DFT results

crystal & space group & case & functional & remark & binding energy of the complex (positive if association is favoured) [eV] \\
\hline
Cu & Fm-3m & Mg-N pair (Mg on Cu's site and interstitial N), 108-site supercell, 3.05 Å apart, sharing 3 host neighbours, N beside 6 Cu & PBEsol on rescaled r2SCAN geometries & not checked against measurements & 0.113 \\